First-principles data

- Ba6Mg5Ag (space group Cmmm): PBEsol ΔE_f -0.1 eV/atom
- Hf3PTe3 (space group P2_1/m), substitutional selenium on the tellurium site (4-fold site), substitution level 1/12: r2SCAN length of lattice vector a 8.017 angstrom, lattice parameter b 3.904 angstrom, c 11.04 angstrom, mean dopant–neighbour distance over the 4 closest atoms 2.808 angstrom, per-atom volume change ΔV/V_0 -1.106 %
- Sc9ZrIn2 (space group P4/mmm): HSE06 electronic density of states near the Fermi level (within about 0.4 eV) 0.948 states/eV per atom, arithmetic mean of the Voigt and Reuss shear moduli 35.23 GPa, aggregate Young's modulus Y (VRH) 89.61 GPa, elastic tensor component C11 95.64 GPa, elastic tensor component C12 49.12 GPa, elastic tensor component C13 52.45 GPa
- Cs2ThH2S4 (space group P-1): HSE06 V/N 29 Å^3/atom
- YTeBr (space group Pmmn), isolated sheet, 1 monolayer: r²SCAN+D3(BJ) ΔE_f -1.9 eV/atom
- MnPd5 (space group Amm2), neutral palladium-site vacancy (site 1 of 3), in the palladium-rich limit, using a cell of 36 atoms: r2SCAN (remark: doubtful: it includes the strain energy of another functional's geometry) defect formation enthalpy ΔH_f 0.8 eV
- orthorhombic Cu2GeSe3, substitutional chlorine on the selenium site (next to 3 Cu and 1 Ge), substitution level 1/15: optB88-vdW electronic density of states near the Fermi level (within about 0.4 eV) 0.297 states/eV per atom
- monoclinic AlNbO4 (space group C2/m), substitutional tantalum on the aluminum site, substitution level 1/6: evGW0@r²SCAN calculated widest gap in the density of states around E_F 3.811 eV, calculated ε(lowest unoccupied) − ε(highest occupied) 1.605 eV
- Ni2Ge (space group P6_3/mmc), substitutional tantalum on the germanium site, substitution level 1/12: HSE06 electronic density of states near the Fermi level (within about 0.4 eV) 0.368 states/eV per atom
- CaVB4 (space group P6/mmm): PBEsol V/N 10 Å^3/atom
- Ti3AlC (space group R-3m), substitutional niobium on the aluminum site, substitution level 1/7: r²SCAN+SOC energy of substitution 1.7 eV
- Cs2RbScF6 (space group Fm-3m), (110) surface, 13.2 Å film: SevenNet-0 (machine-learned potential) surface energy σ 0.3 J/m²
- Pb3SnS4 (space group Amm2), substitutional arsenic on the sulfur site (next to 3 Pb and 2 Sn), substitution level 1/12: HSE06 (remark: doubtful) net spin magnetisation per cell 0.250 Bohr magnetons, maximum local spin moment 0.040 Bohr magnetons
- MgInAl (space group I4mm), neutral aluminum-site vacancy, 27-atom supercell, elemental reference states: PET-OMAD-S (machine-learned potential) defect formation enthalpy ΔH_f 0.1 eV
- Rb2LiAs (space group Cmcm): PET-MAD-S 1.6+D3(BJ) (machine-learned potential) ΔE_f -0.6 eV/atom
- TaW3N4 (space group Pmm2), neutral H interstitial, 32-atom cell, from the pure elements: BEEF-vdW (remark: doubtful: it includes the strain energy of another functional's geometry) defect formation enthalpy ΔH_f 2.0 eV